First-principles data

Q: What does PBEsol give for ordered Hg0.4Zn0.6S0.8Se0.2 (R3m)?
A: The lowest ω_opt(Γ) (< 0 if imaginary) is 21.48 cm-1 and the κ_L perpendicular to c at 300 K is 2.044 W/(m·K).

Q: What does r2SCAN give for L12 PtPd3?
A: The lowest ω_opt(Γ) (< 0 if imaginary) is 133.8 cm-1, the electron-phonon coupling constant λ is 0.443 and the electron MFP at 300 K is 6.440 nm.

Task: estimate the HSE06 result for Mg3 Nb2 O8 (C2/m).
Answer: lowest ω_opt(Γ) (< 0 if imaginary) 125.8 cm-1

Task: estimate the r2SCAN result for ordered Mg0.2Cd0.4Hg0.4Se (I-4m2).
Answer: lowest ω_opt(Γ) (< 0 if imaginary) 16.23 cm-1